DFT results

crystal	symmetry	method	imaginary part of the interband dielectric function at 3 eV	imaginary part of the interband dielectric function at 5 eV
rhombohedral Ca$_3$MgRh$_8$ intermetallic	R3m, No. 160	r²SCAN	11	5.3